Simulation summary

Q: What does HSE06 hybrid DFT give for Mn substituting for Te (3-fold site) in GeAs2Te4 (R-3m) (1 in 16) (remark: doubtful: the moment doesn't fit the electron count, so bands are partly filled on this k-mesh)?
A: The theoretical E$_{LUMO}$ − E$_{HOMO}$ is 0.000 eV, the net magnetic moment of the simulation cell (spin only) is 3.75 Bohr magnetons and the maximum local spin moment is 4.298 Bohr magnetons.

Q: What does LAK give for orthorhombic lanthanum rhodium boride (La$_2$Rh$_5$B$_4$) (Fmmm) (remark: doubtful: it includes the strain energy of another functional's geometry)?
A: The E$_f$ is -0.70 eV atom⁻¹.

Task: estimate the r2SCAN+D4 result for rhombohedral BiCsSTe (R3m).
Answer: theoretical band gap 1.63 eV

Q: What does r2SCAN+D3(BJ) give for I$_{\mathrm{S}}$ (site 1 of 4) in triclinic ordered MoSSe$_{0.75}$Te$_{0.25}$ (P1) (1 in every 8 substituted)?
A: The unit-cell parameter a is 3.291 Å, the length of lattice vector b is 5.693 Å, the c is 13.67 Å, the ⟨d$_{NN}$⟩ (dopant site, 3-fold coordination) is 2.780 Å and the change in cell volume per atom is 3.632 %.